Calculated properties

| compound | symmetry | method | enthalpy of formation [eV atom⁻¹] |
|---|---|---|---|
| Ag2OSc4 | I4/mmm | r2SCAN | -1.0 |
| B2Co9Ge4 | I-42m | r2SCAN | -0.1 |